DFT results

Hf3Pt12Zn (space group P4/mmm) / r2SCAN / interband part of Im ε(ω) at a photon energy of 0.5 eV 33 / interband part of Im ε(ω) at a photon energy of 0.75 eV 18 / interband part of Im ε(ω) at a photon energy of 1 eV 18 / interband part of Im ε(ω) at a photon energy of 1.25 eV 21 / interband part of Im ε(ω) at a photon energy of 1.5 eV 25 / interband part of Im ε(ω) at a photon energy of 2 eV 43
Ca2TbUO6 (space group R3) / r2SCAN+U / non-4f contribution to the total magnetic moment 1 μB per formula unit / magnetization μ₀M without 4f moments 0.079 T
Pd<sub>3</sub>MnCa<sub>2</sub>Sb<sub>4</sub> (space group No. 115) / r2SCAN / mean Bader charge on calcium atoms 1.46 e / mean Bader charge on manganese atoms 0.67 e / mean Bader charge on palladium atoms -0.75 e / mean Bader charge on antimony atoms -0.34 e
CoY<sub>2</sub>La<sub>2</sub> (space group No. 12) / r2SCAN / density of states at the Fermi level 1.16 per eV per atom